[r²SCAN] S1 Se1 Te1 Zn3 in No. 5: lattice constant a = 5.742 Å, lattice constant b = 17.06 Å, lattice constant c = 4.060 Å
[HSE06] C4 Mo3 Ta3 in No. 99, neutral Ta vacancy defect (Vac_Ta) (site 1 of 3), supercell size: 40 atoms: density of states within about 0.4 eV of the Fermi level = 0.348 states/eV per atom
[PBEsol] Mg3Y2Cu in R-3m, neutral Mg-on-Cu antisite, 24-atom cell: density of states within about 0.4 eV of the Fermi level = 0.989 states/eV per atom
[r²SCAN] (1 1 0) Fe2 Nb2 O7 surface in No. 12, 10.0 Å slab: net moment = 0.73 μB/atom
[HSE06] F5 Ge1 Sb1 in No. 1: calculated band gap = 5.69 eV
[r²SCAN] (0 1 0) Sb1 Sn1 Ti1 surface in No. 70, 12.1 Å slab: density of states within about 0.2 eV of the Fermi level = 0.599 states/eV per atom
[r²SCAN] (0 0 1) Cu1 Ge1 Zr1 surface in No. 62, 14.6 Å slab: surface energy = 2.15 J/m2
[PBEsol] Hf3Ge2 in P4/mbm, Mn substituting for Ge, 1 in 12: substitution energy = 2.23 eV
[HISS] Al8 Fe4 Np1 in No. 139, Si-for-Al substitution (Si_Al) (14-fold site), 12.5% Si doping: density of states within about 0.4 eV of the Fermi level = 0.283 states/eV per atom, spin polarisation near the Fermi level = -30.05 %, net spin moment of the cell = 13.71 μB, largest spin moment on one atom = 3.584 μB
[BEEF-vdW] Ca2 Cu4 Mg1 in No. 140, Cd-for-Mg substitution (Cd_Mg), 1 of 4 replaced: density of states within about 0.4 eV of the Fermi level = 0.467 states/eV per atom
[r²SCAN] Ca2 Cu4 Ga2 La1 in No. 12: density of states within about 0.2 eV of the Fermi level = 0.563 states/eV per atom
[WC] (11-20) Ga1 Ge1 In1 Te3 surface in No. 156, 4.2 Å slab: electron affinity = 4.33 eV
[r²SCAN] Zr4Zn3Al in P4/mmm, (110) surface, 8.6 Å film: mean distance to the nearest neighbour = 2.853 Å, distance between the film's outermost nuclei = 6.683 Å, shortest distance between two atoms = 2.805 Å
[r²SCAN] Co5Ge3 in P63/mcm, (10-11) surface, 7.4 Å film: density of states within about 0.2 eV of the Fermi level = 0.436 states/eV per atom, spin polarisation near the Fermi level = -12.90 %, largest spin moment on one atom = 1.756 μB
[rVV10] Cu1 Ni1 Pd4 Sn2 in No. 47, Pt-for-Pd substitution (Pt_Pd) (site 1 of 3), 6.25% Pt doping: density of states within about 0.4 eV of the Fermi level = 0.398 states/eV per atom
[PET-OMAD-S (machine-learned potential)] ordered NbW0.2Mo0.8 in No. 123: shear modulus (Hill average) = 58.24 GPa, Young's modulus (Hill average) = 159.6 GPa, elastic constant C11 = 317.5 GPa, elastic constant C12 = 147.8 GPa, elastic constant C13 = 147.8 GPa, elastic constant C33 = 319.6 GPa
[r²SCAN] (1 1 0) cubic Rb3Bi surface, 6.3 Å slab: surface energy = 0.19 J/m2
[HSE12s] (11-20) C4 Ti2 V1 W1 surface in No. 160, 7.5 Å slab: work function = 4.09 eV
[r2SCAN+SOC] C1 Rh1 Ta2 in No. 166: density of states within about 0.4 eV of the Fermi level = 0.493 states/eV per atom
[r2SCAN+SOC] As1 Sc2 Sn1 in No. 166, Hf-for-Sc substitution (Hf_Sc), 1 of 14 replaced: density of states within about 0.4 eV of the Fermi level = 0.367 states/eV per atom
[PBEsol] Cu1 Ga1 Si2 Sr1 in No. 119: density of states within about 0.2 eV of the Fermi level = 0.204 states/eV per atom
[r²SCAN] Al1 Cl6 Co1, neutral Co vacancy defect (Vac_Co) in a sheet, supercell size: 32 atoms: net spin moment of the cell = 3 μB, largest spin moment on one atom = 0.244 μB
[PET-OMat-S (machine-learned potential)] MgHgS2 in Pna21, (010) surface, 4.1 Å film: surface energy = 0.27 J/m2
[r2SCAN+rVV10] Sb1 Se1 in No. 12, freestanding sheet, 3 ML: density of states within about 0.2 eV of the Fermi level = 0.051 states/eV per atom